Computed values

Within DFT-HSE06, tetragonal Ag1 Lu2 Pd1 (P4/mmm) (+1.5% axial strain along [110] at fixed cross-section) is found to have a minimum optical phonon frequency ω$_{min}$ at the Γ point (imaginary modes negative) of 60.47 1/cm. cubic Au1 Pd2 Sn1 (Fm-3m) was studied in SevenNet-0 (machine-learned potential), where its minimum optical phonon frequency ω$_{min}$ at the Γ point (imaginary modes negative) equals 69.22 1/cm. Within SevenNet-0 (machine-learned potential), orthorhombic Ir1 O3 Sr2 (Immm) is found to have a minimum optical phonon frequency ω$_{min}$ at the Γ point (imaginary modes negative) of 82.04 1/cm. rhombohedral Ca1 Pd2 Sn1 (R-3m) (+1.5% axial strain in the [1-100] direction) was studied in DFT-r2SCAN, where its minimum optical phonon frequency ω$_{min}$ at the Γ point (imaginary modes negative) equals 74.24 1/cm. monoclinic ordered CaZnSe$_{0.5}$S$_{1.5}$ (C2) was studied in PET-OMAD-S (machine-learned potential), where its minimum optical phonon frequency ω$_{min}$ at the Γ point (imaginary modes negative) equals 73.40 1/cm. Within r²SCAN+D3(BJ), monoclinic InVO4 (C2/m) is found to have a minimum optical phonon frequency ω$_{min}$ at the Γ point (imaginary modes negative) of 36.84 1/cm, an average electronic part of the relative permittivity of 3.848 and a static refractive index n(0) averaged over directions of 1.962. trigonal ordered In$_{0.5}$Al$_{0.5}$P$_{0.25}$As$_{0.75}$ (P3m1) (biaxial ε$_∥$ = +2.4%, (10-10) plane) was studied in DFT-PBEsol, where its minimum optical phonon frequency ω$_{min}$ at the Γ point (imaginary modes negative) equals 40.81 1/cm. Within DFT-r2SCAN, tetragonal Ag1 Cu1 Ge1 S4 Zn1 (I-4) (using the CuAgZnSnS$_4$ cell parameters) is found to have a minimum optical phonon frequency ω$_{min}$ at the Γ point (imaginary modes negative) of 59.18 1/cm. tetragonal ordered ZnSe$_{0.25}$Te$_{0.75}$ (P4/mmm) was studied in DFT-PBEsol, where its minimum optical phonon frequency ω$_{min}$ at the Γ point (imaginary modes negative) equals -61.31 1/cm. Within DFT-PBEsol, Hf3SiO8 (Immm) is found to have a minimum optical phonon frequency ω$_{min}$ at the Γ point (imaginary modes negative) of 47.66 1/cm, an average electronic part of the relative permittivity of 4.688 and a static refractive index n(0) averaged over directions of 2.165. Within PET-OMat-S (machine-learned potential), tetragonal Ni1 Pt2 Ru5 (I4/mmm) is found to have a minimum optical phonon frequency ω$_{min}$ at the Γ point (imaginary modes negative) of 103.2 1/cm. tetragonal K1 N2 Ta1 (I-42d) was studied in DFT-r2SCAN, where its minimum optical phonon frequency ω$_{min}$ at the Γ point (imaginary modes negative) equals 81.16 1/cm, its average lattice thermal conductivity at 300 K equals 2.573 W/m·K, its in-plane (⊥ c) lattice thermal conductivity at 300 K equals 2.844 W/m·K, its lattice thermal conductivity in the c direction at 300 K equals 2.033 W/m·K and its κ$_l$,avg (300 K, no isotope scattering) equals 2.578 W/m·K.